MnAl2 (Cmmm) by DFT (r2SCAN) → volume 14.3 Å³ per atom